C18H4Cl4As4S4 in P-1, -3% uniaxial strain along [001] by DFT-LDA → calculated min. direct gap 0.657 eV
Cd2Pb3Sn3S8 in Pmm2, +1.5% uniaxial strain along [100], other dimensions held by HSE06 hybrid DFT → calculated min. direct gap 0.274 eV
ordered Ga0.25Al0.75As in R3m, #160 by HSEsol → calculated min. direct gap 2.024 eV; vs experiment: Ga0.25Al0.75As (alloy, F-43m): smallest direct gap = 2.42 eV (300 K, Schottky barrier photoresponse)
C7H10O5 in P1, #1, pressurized to 3 GPa by HSE06+D3(BJ) → calculated min. direct gap 6.608 eV
ZrMgF6 in P4/mmm, #123, biaxially strained by +2.4% in the (001) plane, cell otherwise fixed by PBE0 → calculated min. direct gap 3.047 eV, E_strained − E_unstrained 14.20 meV/atom, mean in-plane stress (negative in compression) 5.276 GPa
AlAsSSe3 in P1, #1, uniaxial [010] strain of +0.8% by GW (G₀W₀@r2SCAN) → calculated min. direct gap 2.644 eV
Ti2Hf3Pb5O15 in R3m, #160 by HSE06 hybrid DFT → calculated min. direct gap 3.871 eV
Ge4SiC3 in Pmm2, #25 by r2SCAN+rVV10 → calculated min. direct gap 0.721 eV
Sn2CuAs3 in Cc, #9, [100]–[010] shear strain: +4.5% by HSE06 hybrid DFT (remark: doubtful: the k-points may have missed a band edge, or a crossing of bands) → calculated min. direct gap 0.201 eV
Al4InP2As3 in I-4m2, #119 by r2SCAN meta-GGA → calculated min. direct gap 1.657 eV
GaNaS2 in I-42d, #122 by HSE06 hybrid DFT → calculated min. direct gap 3.844 eV, hole conductivity effective mass (directional harmonic mean) 0.674 m0
NbTaK2O6 in Cm, #8, uniaxial [001] strain of +1% by GGA-PBEsol → calculated min. direct gap 2.448 eV
Mo2PbMgO8 in I-4, #82 by HSE06 hybrid DFT → calculated min. direct gap 3.839 eV, hole conductivity effective mass (directional harmonic mean) 1.766 m0
SnO in P63mc, on the lattice of PbO by HSE06 hybrid DFT → calculated min. direct gap 2.597 eV; vs experiment: unstrained SnO (P4/nmm): smallest direct gap = 2.5 eV
LiYbS2 in R-3m by HSE06 hybrid DFT (remark: 4f levels left out) → calculated min. direct gap 4.206 eV, hole conductivity effective mass (directional harmonic mean) 0.792 m0
NbYS4 in C2/c, #15 by PBE0 → calculated min. direct gap 1.865 eV